Simulation summary

Formula  Symmetry  System  Functional  Remark  Result
monoclinic HfO2  P21/c  F on O's site next to Y on Hf's site, in its lowest form at each charge  DFT-HSE06  the supercell may bias an open shell's anisotropy; not checked against measurements  ∂E^f/∂ε<sub>biax</sub>, (001) plane, tensile ε > 0, q = -1, E<sub>F</sub> = VBM -156 meV/%; linear coefficient of E<sub>f</sub>(ε) for uniaxial stress in the [100] direction, ε > 0 in tension, charge state -1, ε<sub>F</sub> at the VBM -106 meV/%
beta-Ga2O3  C2/m  Sn on Ga's site next to Zn on Ga's site, in its lowest form at each charge  DFT-HSE06  the supercell may bias an open shell's anisotropy; not checked against measurements  ∂E^f/∂ε<sub>biax</sub>, (001) plane, tensile ε > 0, q = +1, E<sub>F</sub> = VBM -150 meV/%; linear coefficient of E<sub>f</sub>(ε) for uniaxial stress in the [100] direction, ε > 0 in tension, charge state +1, ε<sub>F</sub> at the VBM -19 meV/%
baddeleyite (zirconium(IV) oxide)  -  complex of oxygen-site nitrogen and zirconium-site yttrium, global-minimum configuration found for each charge state  DFT-r2SCAN  the supercell may bias an open shell's anisotropy; not checked against measurements  ∂E^f/∂ε<sub>biax</sub>, (001) plane, tensile ε > 0, q = +1, E<sub>F</sub> = VBM -161 meV/%; linear coefficient of E<sub>f</sub>(ε) for uniaxial stress in the [100] direction, ε > 0 in tension, charge state +1, ε<sub>F</sub> at the VBM -77 meV/%
alpha-aluminum(III) oxide  -  aluminum-site scandium, global-minimum configuration found for each charge state  DFT-r2SCAN  the supercell may bias an open shell's anisotropy; not checked against measurements  ∂E^f/∂ε<sub>biax</sub>, (001) plane, tensile ε > 0, q = -1, E<sub>F</sub> = VBM -432 meV/%; lowest slope of formation energy vs. tensile strain among defect orientations, uniaxial stress along [100], charge -1, Fermi level at the valence band maximum -152 meV/%; max. dE_f/dε over orientations (uniaxial stress ∥ [100], tensile ε > 0, q = -1, E<sub>F</sub> = E<sub>VBM</sub>) -152 meV/%